Calculated properties

Within ωB97M-V//ωB97X-D3(BJ), the gas-phase dissociation Si(NMe2)2(OH)⁺ → Si(NMe2)(OH) + NMe2⁺ (rearranged) (remark: not checked against measurements) is found to have a 0 K dissociation energy of 2.18 eV.

the gas-phase fragmentation of SiH3(NiPr2)⁺ to neutral SiH3 and a rearranged NiPr2⁺ ion was studied in ωB97M-V//ωB97X-D3(BJ) (remark: not checked against measurements), where its 0 K dissociation energy equals 0.71 eV.

Within ωB97M-V//ωB97X-D3(BJ), the gas-phase dissociation Cu(allyl)2⁻ (rearranged) → Cu(allyl)⁻ + allyl (remark: not checked against measurements) is found to have a 0 K dissociation energy of 2.78 eV.

Within ωB97M-V//ωB97X-D3(BJ), the gas-phase dissociation Fe(chd)(CO)3⁺ → Fe(CO)3 + chd⁺ (chd: 1,3-cyclohexadiene) (remark: not checked against measurements; the double hybrid and the other functionals disagree) is found to have a 0 K dissociation energy of 3.20 eV.